Simulation summary

| Formula | System | Method | Remark | Reaction energy per molecule (from the uncoated surface and the gas, negative if favourable) [eV] |
|---|---|---|---|---|
| clean Ti(0001) | ordered monolayer of the amine C18H39N (R-NH2 → RNH2*, R = octadecyl), coverage 5.39 molecules nm⁻², 2 per surface cell | r2SCAN+rVV10 on rev-vdW-DF2 geometries | not checked against measurements; r2SCAN+rVV10's magnetism here may be an artefact; without spin, though the layer may be magnetic | -2.56 |